Simulation summary

compound & space group & case & method & remark & surface energy [J/m2] \\
\hline
Ta2Mo3Si & P63/mmc, No. 194 & (20-23) surface plane & r²SCAN+rVV10 & - & 3.2 \\
Al16Ti7TcO40 & Fmm2 & (100) surface & DFT (r2SCAN) & - & 1.3 \\
Cd2TeS & Pna21, No. 33 & (320) surface plane & r²SCAN+rVV10 & - & 0.4 \\
LuZn3N3 & P63/mmc, No. 194 & (11-28) surface plane & DFT (r2SCAN) & - & 1.4 \\
Ti3MoIr2 & P-3m1, No. 164 & (01-12) surface plane & DFT (r2SCAN) & - & 2.8 \\
Bi3In3Se8 & R-3m, No. 166 & (01-12) surface plane & r²SCAN+rVV10 & - & 0.3 \\
Ca3Bi2O & Pbam, No. 55 & (001) surface plane & DFT (r2SCAN) & - & 0.6 \\
Cu2MgO3 & Pmmn & (011) surface & DFT (r2SCAN) & may be polar & 0.9 \\
Bi3Ta12O32(AsO4) & Cm & (001) surface & DFT (r2SCAN) & - & 0.8 \\
Sc5Rh2Ga4 & Pbam & (210) surface & DFT (r2SCAN) & - & 1.6 \\
CoBe3 & I4/mmm, No. 139 & (213) surface plane & DFT (r2SCAN) & - & 2.7 \\
Ti3P-type La3Ge & - & (201) surface plane & DFT (r2SCAN) & - & 0.9 \\